a (11-20)-oriented Br2 Ca1 Hg1 surface (R-3m) (14.5-Å-thick slab) was studied in DFT-PBEsol, where its specific surface energy equals 0.22 J/m^2.

a (100)-oriented Al1 Au1 Ta2 surface (I4/mmm) (9.7-Å-thick slab) was studied in DFT (LDA) (remark: doubtful: it includes the strain energy of another functional's geometry), where its specific surface energy equals 2.51 J/m^2.